RPBE//rev-vdW-DF2 gives the reaction CF2C(O)CC(CF)O* → CC(O)CC(CF2)O* + F* on Al/Cu-terminated η2-CuAl(001) (axes b < c < a) (remark: not checked against measurements) a reaction energy (each species adsorbed separately) of -2.35 eV.
PBE0-D3(BJ) on r2SCAN+rVV10 geometries gives the reaction Al-O + NH3 → Al-NH2 + H-O of one molecule with one Al-O bond in Al2SiO5 with an amorphous structure (attack on the Al of an AlO4 unit at one 1.7 Å bond chosen for a low saddle point, leaving O shared by 2 Al with a bridging angle of 126°) (remark: the same calculation in r2SCAN+rVV10 missed its lab check on reaction energies; a learned potential made the glass; other bonds change too; the search is unsure in glasses with a metal; the attacked bond doesn't fully break) a reaction energy (from the free gas and the empty glass, negative if favourable) of -0.98 eV.
RPBE//rev-vdW-DF2 predicts that the reaction cyclo[C(CH2CH3)(SiH)CHCHCHCH]* → (EtCp)* + SiH* on Co/Si-terminated CoSi2(110) (remark: not checked against measurements) has a reaction energy (each species adsorbed separately) of -0.56 eV.
HSE06-D3(BJ)//r2SCAN+rVV10 predicts that the etch step (*Ge)Ge(OH)3 + HF(g) → *GeH + GeF(OH)3(g) (HF breaking the last Ge-Ge back bond; once the site has reacted with 2 H2O) on Ge(100)-(2×1), with one H on each dimer atom (1.28 nm² cell) (remark: not checked against measurements; may include the relief of strain in an etched pit) has a reaction energy (from the separated reactants to the separated products) of 0.14 eV, a reaction energy (from the separated reactants to the adsorbed products, before desorption) of -0.34 eV and a desorption energy of the gaseous product of 0.48 eV.